First-principles data

Formula & Symmetry & Method & Result \\
\hline
monoclinic molybdenum dioxide & P2_1/c & r2SCAN & calculated bandgap 0.00 eV \\
BaCaCu4O8 & Cmmm & r2SCAN & shear modulus μ 27 GPa; E 72 GPa \\